Computed values

crystal  case  functional  remark  E_removal (neutral SiH to infinite separation, unrelaxed) [eV]
H-passivated 2×1 Si(100) surface with each dimer atom capped by a single H  recoil ejection of SiH from the surface, kick 25° from the outward normal at a random open azimuth to the group SiH as a whole, which has 3 Si-Si bonds to the surface and whose Si lies 1.39 Å below the highest atom, 1.18 nm² cell at 0 K  r2SCAN  this method missed its lab check on differences between elements' cohesive energies  7.10